Computed values

Task: estimate the r²SCAN-L result for Sb2AsTe in C2/m, #12.
Answer: density of states N(E) averaged over approximately E_F ± 0.4 eV 0.579 states/eV per atom

Task: estimate the LDA result for Pd3Ni3GeSi5 in P4mm, #99 (-2.4% uniaxial strain along [110]).
Answer: density of states N(E) averaged over approximately E_F ± 0.4 eV 0.304 states/eV per atom